Calculated properties

Within HSE06's gap, shifted by Allen-Heine-Cardona theory (PBEsol) and a learned potential's expansion (of a structure that only it relaxed), MgAl2O4 spinel [Fd-3m] is found to have a calculated E$_g$(300 K) of 6.42 eV.